Computed values

cristobalite-like GeSe2 [I-42d, #122], C_i defect by DFT-HSE06 (remark: a lower state may be missing; a charge may not be stable; the host's gap may be too narrow; this method missed its lab check) -> acceptor ionization energy (0/−1) 1.98 eV, E_CBM - E(0/−1) 0.51 eV, E(−1/−2) - E_VBM 2.20 eV, E_CBM - E(−1/−2) 0.28 eV
TiN(111) with a complete O monolayer at the would-be N positions and 1/3 ML of H bound to O, N atom (in C6H19N2Si, which has no bond to the surface; bonded to H, 2 C and Si; donating an H bond to O) of reacted SiMe2(NMe2)2 (turned into C6H19N2Si (with H from the slab, with no bond to the surface)), surface coverage 1.08 nm⁻² by PBEsol ΔSCF on r²SCAN+rVV10 geometries (remark: not checked against measurements; an idealized termination; other products may be lower; the hole is probably overscreened in this small cell; a charge-transfer final state, so the main line may lie higher) -> N 1s XPS chemical shift vs. N bonded to 2 C and Si in BDMADMS vapor with the adsorbate-free surface's work function added 1.75 eV
reaction Me-amd* → CH3NC(CH3)NCH2* + H* on Ni/Si-terminated NiSi(111), Me-amd: N,N'-dimethylacetamidinate by rev-vdW-DF2 (remark: this method missed its lab check) -> ETS − EIS, with the adsorbed reactant as initial state 1.38 eV
C [Fd-3m], Ni on C's site, charge -1, 3 unpaired electrons, no free-carrier scattering, 1e20 defects/cm³ by r²SCAN + T-matrix and Boltzmann transport (remark: this method missed its lab check on dopants that give free carriers; leaves out scattering by the defect's spin or reorientation) -> LTC at 300 K with a 20 nm boundary MFP 63.1 W/mK, LTC at 300 K with a 100 nm boundary MFP 171 W/mK, LTC at 300 K with a 1000 nm boundary MFP 329 W/mK